Calculated properties

MnGeO3 in C2/c, (001) surface, 5.2 Å film by HSE06 hybrid DFT (remark: not the ground state) => total magnetic moment per atom 1.00 μ_B/atom
Ru-Ni compound RuNi5 in Pmmn, (010)-oriented surface, 7.5 Å film by DFT (PBEsol) => total magnetic moment per atom 0.19 μ_B/atom